Simulation summary

crystal & symmetry & system & theory & remark & result \\
\hline
2H-AlN & - & $\mathrm{Be_{Al}}$–$\mathrm{Zr_{Al}}$ pair, lowest-energy configuration for each charge state & DD-r2SCAN & not checked against measurements & relaxation volume (charge 0) 3.7 Å³; slope of the formation energy with tensile biaxial strain in the (001) plane (charge 0) -166 meV/%; slope of the formation energy with tensile strain under uniaxial stress along [100] (charge 0, minimum over orientations) -61 meV/%; slope of the formation energy with tensile strain under uniaxial stress along [100] (charge 0, maximum over orientations) -56 meV/% \\
C-type Sc$_2$O$_3$ & - & $\mathrm{C_{i}}$, at the global minimum of its migration energy profile & HSE & a rival form or path lies close; not checked against measurements & relaxation volume (charge -2, Fermi level at the valence band top) 11.8 Å³; relaxation volume (charge -2, Fermi level at the conduction band bottom) 9.2 Å³ \\
BN & F-43m & interstitial Ni, in the lowest form on its migration path & HSE & not checked against measurements & relaxation volume (charge 0) 15.1 Å³ \\
diamond cubic Si & - & $\mathrm{In_{Si}}$–$\mathrm{Se_{Si}}$ pair, lowest-energy configuration for each charge state & r²SCAN & - & relaxation volume (charge +1, Fermi level at the valence band top) 16.3 Å³; relaxation volume (charge +1, Fermi level at the conduction band bottom) 13.4 Å³; slope of the formation energy with tensile biaxial strain in the (001) plane (charge +1, Fermi level at the valence band top) -124 meV/%; slope of the formation energy with tensile strain under uniaxial stress along [110] (charge +1, Fermi level at the valence band top, minimum over orientations) -63 meV/%; slope of the formation energy with tensile strain under uniaxial stress along [110] (charge +1, Fermi level at the valence band top, maximum over orientations) -53 meV/% \\
zircon-type HfSiO$_4$ & - & $\mathrm{Ni_{Hf}}$, lowest-energy configuration for each charge state & r²SCAN & not checked against measurements & relaxation volume (charge -1, Fermi level at the valence band top) -2.5 Å³; relaxation volume (charge -1, Fermi level at the conduction band bottom) -6.5 Å³ \\
rhombohedral LaAlO$_3$ & R$\bar{3}$c & $\mathrm{F_{O}}$–$\mathrm{Sr_{La}}$ pair, lowest-energy configuration for each charge state & HSEsol & rough, as the host's stress is far from linear; depends on the cell's size; not checked against measurements & relaxation volume (charge +1, Fermi level at the valence band top) 0.9 Å³; relaxation volume (charge +1, Fermi level at the conduction band bottom) -0.9 Å³ \\
tetragonal GeO$_2$ & - & vanadium at the Ge position, lowest-energy configuration for each charge state & r²SCAN & not checked against measurements & relaxation volume (charge 0) 1.5 Å³ \\
Zr2Si & I4/mcm & interstitial N next to a vacancy of Zr & r²SCAN & - & relaxation volume (192-site supercell) 2.4 Å³; distance from the defect atom to the nearest Zr atom 2.05 Å; distance from the N defect atom to the center of the vacant site 1.85 Å \\
4H-SiC & P6$_3$mc & $\mathrm{P_{Si}}$–$\mathrm{Ti_{Si}}$ pair, lowest-energy configuration for each charge state & DD-r2SCAN & not checked against measurements & relaxation volume (charge +1, Fermi level at the valence band top) 2.6 Å³; relaxation volume (charge +1, Fermi level at the conduction band bottom) 3.0 Å³; slope of the formation energy with tensile biaxial strain in the (001) plane (charge +1, Fermi level at the valence band top) -149 meV/%; slope of the formation energy with tensile strain under uniaxial stress along [100] (charge +1, Fermi level at the valence band top, minimum over orientations) -79 meV/%; slope of the formation energy with tensile strain under uniaxial stress along [100] (charge +1, Fermi level at the valence band top, maximum over orientations) -46 meV/% \\
baddeleyite (ZrO$_2$) & - & $\mathrm{C_{O}}$–$\mathrm{Ge_{Zr}}$ pair, lowest-energy configuration for each charge state & HSE & not checked against measurements & relaxation volume (charge +2, Fermi level at the valence band top) 6.7 Å³; relaxation volume (charge +2, Fermi level at the conduction band bottom) 5.6 Å³; slope of the formation energy with tensile biaxial strain in the (001) plane (charge +2, Fermi level at the valence band top) 49 meV/%; slope of the formation energy with tensile strain under uniaxial stress along [100] (charge +2, Fermi level at the valence band top) 85 meV/% \\
ZB GaAs & - & $\mathrm{Rh_{Ga}}$, lowest-energy configuration for each charge state & HSE & - & relaxation volume (charge -1, Fermi level at the valence band top) -0.8 Å³; relaxation volume (charge -1, Fermi level at the conduction band bottom) -19.6 Å³; slope of the formation energy with tensile biaxial strain in the (001) plane (charge -1, Fermi level at the valence band top) 4 meV/%; slope of the formation energy with tensile strain under uniaxial stress along [110] (charge -1, Fermi level at the valence band top) 2 meV/% \\
zinc-blende ZnS & - & $\mathrm{Co_{Zn}}$, lowest-energy configuration for each charge state & r²SCAN & not checked against measurements & relaxation volume (charge -1, Fermi level at the valence band top) -4.7 Å³; relaxation volume (charge -1, Fermi level at the conduction band bottom) -14.1 Å³; slope of the formation energy with tensile biaxial strain in the (001) plane (charge -1, Fermi level at the valence band top) 19 meV/%; slope of the formation energy with tensile strain under uniaxial stress along [110] (charge -1, Fermi level at the valence band top, minimum over orientations) 4 meV/%; slope of the formation energy with tensile strain under uniaxial stress along [110] (charge -1, Fermi level at the valence band top, maximum over orientations) 15 meV/% \\